Simulation summary

Crystal	Symmetry	Method	Result
Zn<sub>4</sub>Ca<sub>4</sub>As<sub>2</sub>Te<sub>3</sub>Se<sub>2</sub>	P-3m1	r²SCAN+rVV10	mass density 4.83 g/cm^3; E<sub>compound</sub> − E<sub>competing</sub> phases 105 meV/atom; E<sub>coh</sub> 3.49 eV/atom
Pt<sub>3</sub>Ca<sub>7</sub>	P6<sub>3</sub>mc	DFT-LDA	mass density 5.49 g/cm^3; E<sub>compound</sub> − E<sub>competing</sub> phases 35 meV/atom; DOS at the Fermi level 0.47 per eV per atom
Ga<sub>3</sub>CuNi	P3m1	r²SCAN	mass density 7.79 g/cm^3; E<sub>compound</sub> − E<sub>competing</sub> phases 2 meV/atom; E<sub>coh</sub> 3.68 eV/atom; DOS at the Fermi level 0.19 per eV per atom
Li<sub>6</sub>OTe<sub>2</sub>	Fm-3m	r²SCAN	mass density 3.28 g/cm^3; E<sub>compound</sub> − E<sub>competing</sub> phases 81 meV/atom; E<sub>coh</sub> 3.25 eV/atom